DFT results

Q: What does PBEsol give for a two-dimensional structure of tantalum disulfide (remark: without LO-TO splitting)?
A: The highest Γ-point phonon frequency is 375 1/cm.